freestanding (210) film of orthorhombic TiO2 (brookite, space group Pbca) with a thickness of 4 cation layers, indexing cell 9.2 Å × 5.4 Å × 5.1 Å, HF uptake of 4 per 73 Å² per side
functional: r2SCAN+rVV10
remark: not checked against measurements
effective coordination number in cation layer 1 from the surface, averaged over both faces: 5.7
effective coordination number in cation layer 2 from the surface, averaged over both faces: 5.7